Calculated properties

With DFT-PBEsol, we obtain for HfSiC2 [P3m1, no. 156] a hole effective mass m_h* harmonically averaged over directions of 0.896 m_e, a G_VRH of 63.33 GPa, a modulus of elasticity (Hill average) of 169.2 GPa, an elastic modulus C11 of 289.3 GPa and an elastic modulus C12 of 101.2 GPa.
Calculations on ordered Mg0.5Zn0.5Se [P-4m2, no. 115] with PET-MAD-S 1.6 (machine-learned potential) yield an elastic modulus C44 of 30.54 GPa, a polycrystalline Poisson's ratio ν (Hill average) of 0.315, a polycrystalline longitudinal sound velocity of 4.471 km s⁻¹, a polycrystalline transverse sound velocity of 2.322 km s⁻¹ and a Debye temperature derived from elastic moduli of 266.4 K.
With BKS (force field), we obtain for stishovite (SiO2) [P42/mnm] (+1% uniaxial strain along [100]) a strain energy of 1.220 meV/atom and a σ (uniaxial, tension positive) of 5.138 GPa.
Calculations on Cd3S2Se [I-4m2, no. 119] with PBEsol+D3(BJ) yield an electron band mass of 0.09 m_e.